Computed values

Pr<sub>2</sub>SeS<sub>2</sub> (space group Pnma), start: r²SCAN, carriers: electrons
functional: G0W0@r2SCAN
remark: without spin-orbit coupling
m<sub>e</sub>* (G0W0, lightest direction): 0.37 m0
largest principal electron effective mass (G₀W₀): 0.40 m0
assured m*<sub>DOS</sub>,e (G₀W₀): 0.38 m0
n-type Fermi surface complexity factor N<sub>v</sub>*K* from G0W0: 1
assured Fermi surface complexity factor for electrons from G0W0: 1

Ga<sub>3</sub>BN<sub>4</sub> (space group Cm), start: r²SCAN, carriers: electrons
functional: G0W0@r2SCAN
m<sub>e</sub>* (G0W0, lightest direction): 0.28 m0
largest principal electron effective mass (G₀W₀): 0.33 m0
assured m*<sub>DOS</sub>,e (G₀W₀): 0.29 m0
n-type Fermi surface complexity factor N<sub>v</sub>*K* from G0W0: 1
assured Fermi surface complexity factor for electrons from G0W0: 1

BeSiN<sub>2</sub> (space group P-4m2), start: r²SCAN, carriers: electrons
functional: G0W0@r2SCAN
m<sub>e</sub>* (G0W0, lightest direction): 0.30 m0
largest principal electron effective mass (G₀W₀): 0.42 m0
assured m*<sub>DOS</sub>,e (G₀W₀): 0.56 m0
n-type Fermi surface complexity factor N<sub>v</sub>*K* from G0W0: 1.9
assured Fermi surface complexity factor for electrons from G0W0: 1.9

GaPO<sub>4</sub> (space group P2<sub>1</sub>/c), start: r²SCAN, carriers: electrons
functional: G0W0@r2SCAN
m<sub>e</sub>* (G0W0, lightest direction): 0.52 m0
largest principal electron effective mass (G₀W₀): 0.54 m0
assured m*<sub>DOS</sub>,e (G₀W₀): 0.53 m0
n-type Fermi surface complexity factor N<sub>v</sub>*K* from G0W0: 1
assured Fermi surface complexity factor for electrons from G0W0: 1